PBE run on PbS2O5 (space group No. 14) finished: hole effective mass (harmonic mean over directions) = 1.516 m0
PBEsol run on CaSrHf2O6 (space group No. 123) (remark: doubtful) finished: hole effective mass (harmonic mean over directions) = 1.228 m0
WC+U run on AgCuCr2O4 (space group C2/m) (remark: doubtful) finished: hole effective mass (harmonic mean over directions) = 2.987 m0
PBE run on β-Si3N4 (space group No. 176), +1% biaxial strain in the (0001) plane finished: hole effective mass (harmonic mean over directions) = 1.105 m0, average in-plane stress (tensile positive) = 5.307 GPa